Computed values

Q: What does r2SCAN meta-GGA give for V4Rh3Pt (space group Pmma)?
A: The V 3d PDOS at EF (states/eV/V atom) is 1.26, the Rh 4d PDOS at EF (states/eV/Rh atom) is 0.42 and the Pt 5d PDOS at EF (states/eV/Pt atom) is 0.26.

Q: What does r2SCAN meta-GGA give for PtSrGe (space group P213, no. 198)?
A: The Sr 4d PDOS at EF (states/eV/Sr atom) is 0.16, the Pt 5d PDOS at EF (states/eV/Pt atom) is 0.10, the Ge 4s PDOS at EF (states/eV/Ge atom) is 0.014 and the Ge 4p PDOS at EF (states/eV/Ge atom) is 0.22.

Task: estimate the r2SCAN meta-GGA result for Sn4CuS8 (space group F-43m, no. 216).
Answer: Cu 3d PDOS at EF (states/eV/Cu atom) 0.089, Sn 5s PDOS at EF (states/eV/Sn atom) 0.26, Sn 5p PDOS at EF (states/eV/Sn atom) 0.017 and S 3p PDOS at EF (states/eV/S atom) 0.19

Task: estimate the r2SCAN meta-GGA result for Ti5RhS10 (space group P-1, no. 2).
Answer: Rh 4d PDOS at EF (states/eV/Rh atom) 0.70, Ti 3d PDOS at EF (states/eV/Ti atom) 0.62 and S 3p PDOS at EF (states/eV/S atom) 0.10

Task: estimate the r2SCAN meta-GGA result for BiInTi6 (space group Amm2, no. 38).
Answer: Ti 3d PDOS at EF (states/eV/Ti atom) 0.88, In 5s PDOS at EF (states/eV/In atom) 0.008, In 5p PDOS at EF (states/eV/In atom) 0.17, Bi 6s PDOS at EF (states/eV/Bi atom) 0.006 and Bi 6p PDOS at EF (states/eV/Bi atom) 0.078

Q: What does r2SCAN meta-GGA give for Al3NiSc (space group Pnma, no. 62)?
A: The Sc 3d PDOS at EF (states/eV/Sc atom) is 0.91, the Ni 3d PDOS at EF (states/eV/Ni atom) is 0.34 and the Al 3p PDOS at EF (states/eV/Al atom) is 0.25.

Q: What does r2SCAN meta-GGA give for GaSc5Si2 (space group I4/mcm, no. 140)?
A: The Sc 3d PDOS at EF (states/eV/Sc atom) is 0.74, the Ga 4s PDOS at EF (states/eV/Ga atom) is 0.005, the Ga 4p PDOS at EF (states/eV/Ga atom) is 0.14 and the Si 3p PDOS at EF (states/eV/Si atom) is 0.11.

Task: estimate the r2SCAN+rVV10 result for La6P3Se2S (space group C2/m, no. 12).
Answer: La 5d PDOS at EF (states/eV/La atom) 0.60, La 4f PDOS at EF (states/eV/La atom) 0.097, P 3p PDOS at EF (states/eV/P atom) 0.064, Se 4p PDOS at EF (states/eV/Se atom) 0.064 and S 3p PDOS at EF (states/eV/S atom) 0.058

Task: estimate the r2SCAN+rVV10 result for Bi5In5La2 (space group C2/m, no. 12).
Answer: La 5d PDOS at EF (states/eV/La atom) 0.35, La 4f PDOS at EF (states/eV/La atom) 0.12, In 5s PDOS at EF (states/eV/In atom) 0.10, In 5p PDOS at EF (states/eV/In atom) 0.22, Bi 6s PDOS at EF (states/eV/Bi atom) 0.030 and Bi 6p PDOS at EF (states/eV/Bi atom) 0.41

Q: What does r2SCAN+rVV10 give for BiLa2CaN (space group P4/mmm, no. 123)?
A: The Ca 3d PDOS at EF (states/eV/Ca atom) is 0.56, the La 5d PDOS at EF (states/eV/La atom) is 1.01, the La 4f PDOS at EF (states/eV/La atom) is 0.13, the Bi 6s PDOS at EF (states/eV/Bi atom) is 0.019, the Bi 6p PDOS at EF (states/eV/Bi atom) is 0.092 and the N 2p PDOS at EF (states/eV/N atom) is 0.050.

Q: What does r2SCAN meta-GGA give for Ag2Ba3Ge2 (space group C2/m, no. 12)?
A: The Ba 5d PDOS at EF (states/eV/Ba atom) is 0.57, the Ag 4d PDOS at EF (states/eV/Ag atom) is 0.045, the Ge 4s PDOS at EF (states/eV/Ge atom) is 0.020 and the Ge 4p PDOS at EF (states/eV/Ge atom) is 0.97.

Q: What does r2SCAN meta-GGA give for RhHfSr (space group P4/nmm, no. 129)?
A: The Sr 4d PDOS at EF (states/eV/Sr atom) is 0.61, the Hf 5d PDOS at EF (states/eV/Hf atom) is 1.28 and the Rh 4d PDOS at EF (states/eV/Rh atom) is 0.28.

Task: estimate the r2SCAN+rVV10 result for La2GeBi (space group Cmcm, no. 63).
Answer: La 5d PDOS at EF (states/eV/La atom) 0.68, La 4f PDOS at EF (states/eV/La atom) 0.071, Ge 4s PDOS at EF (states/eV/Ge atom) 0.025, Ge 4p PDOS at EF (states/eV/Ge atom) 0.44, Bi 6s PDOS at EF (states/eV/Bi atom) 0.003 and Bi 6p PDOS at EF (states/eV/Bi atom) 0.099

Task: estimate the r2SCAN meta-GGA result for ZrCuAgAl (space group F-43m).
Answer: Zr 4d PDOS at EF (states/eV/Zr atom) 0.73, Cu 3d PDOS at EF (states/eV/Cu atom) 0.073, Ag 4d PDOS at EF (states/eV/Ag atom) 0.061 and Al 3p PDOS at EF (states/eV/Al atom) 0.20

Task: estimate the r2SCAN meta-GGA result for InHf4SiC2 (space group P-6m2, no. 187).
Answer: Hf 5d PDOS at EF (states/eV/Hf atom) 0.49, In 5s PDOS at EF (states/eV/In atom) 0.023, In 5p PDOS at EF (states/eV/In atom) 0.15, Si 3p PDOS at EF (states/eV/Si atom) 0.29 and C 2p PDOS at EF (states/eV/C atom) 0.054

Task: estimate the r2SCAN meta-GGA result for Pt2Pd3Sc4 (space group C2/m, no. 12).
Answer: Sc 3d PDOS at EF (states/eV/Sc atom) 0.60, Pd 4d PDOS at EF (states/eV/Pd atom) 0.15 and Pt 5d PDOS at EF (states/eV/Pt atom) 0.16

Q: What does r2SCAN meta-GGA give for Ga2Ru4CrSc (space group P4/mmm, no. 123)?
A: The Sc 3d PDOS at EF (states/eV/Sc atom) is 0.33, the Cr 3d PDOS at EF (states/eV/Cr atom) is 0.48, the Ru 4d PDOS at EF (states/eV/Ru atom) is 0.91, the Ga 4s PDOS at EF (states/eV/Ga atom) is 0.056 and the Ga 4p PDOS at EF (states/eV/Ga atom) is 0.20.

Task: estimate the r2SCAN+rVV10 result for Zr4MgTe8 (space group C2/m, no. 12).
Answer: Zr 4d PDOS at EF (states/eV/Zr atom) 0.97, Te 5s PDOS at EF (states/eV/Te atom) 0.008 and Te 5p PDOS at EF (states/eV/Te atom) 0.12

Task: estimate the r2SCAN meta-GGA result for Ga4ZnCu3Ca2 (space group P-4m2, no. 115).
Answer: Ca 3d PDOS at EF (states/eV/Ca atom) 0.40, Cu 3d PDOS at EF (states/eV/Cu atom) 0.11, Zn 3d PDOS at EF (states/eV/Zn atom) 0.016, Ga 4s PDOS at EF (states/eV/Ga atom) 0.044 and Ga 4p PDOS at EF (states/eV/Ga atom) 0.53

Q: What does r2SCAN meta-GGA give for RuCo2Mo (space group P4/mmm, no. 123)?
A: The Mo 4d PDOS at EF (states/eV/Mo atom) is 0.40, the Co 3d PDOS at EF (states/eV/Co atom) is 0.63 and the Ru 4d PDOS at EF (states/eV/Ru atom) is 0.55.

Q: What does r2SCAN+rVV10 give for U3Pb2Se8 (space group C2/m, no. 12)?
A: The Pb 6s PDOS at EF (states/eV/Pb atom) is 0.002, the Pb 6p PDOS at EF (states/eV/Pb atom) is 0.023, the U 6d PDOS at EF (states/eV/U atom) is 0.11, the U 5f PDOS at EF (states/eV/U atom) is 1.43 and the Se 4p PDOS at EF (states/eV/Se atom) is 0.033.

Q: What does r2SCAN meta-GGA give for Mg2Rh4Pt2B (space group I4/mmm)?
A: The Rh 4d PDOS at EF (states/eV/Rh atom) is 0.95, the Pt 5d PDOS at EF (states/eV/Pt atom) is 0.55 and the B 2p PDOS at EF (states/eV/B atom) is 0.28.

Q: What does r2SCAN+rVV10 give for TiV2Te6 (space group C2/m)?
A: The Ti 3d PDOS at EF (states/eV/Ti atom) is 0.38, the V 3d PDOS at EF (states/eV/V atom) is 0.86, the Te 5s PDOS at EF (states/eV/Te atom) is 0.010 and the Te 5p PDOS at EF (states/eV/Te atom) is 0.29.

Q: What does r2SCAN meta-GGA give for Ti2Co6C (space group Fm-3m)?
A: The Ti 3d PDOS at EF (states/eV/Ti atom) is 0.045, the Co 3d PDOS at EF (states/eV/Co atom) is 0.36 and the C 2p PDOS at EF (states/eV/C atom) is 0.048.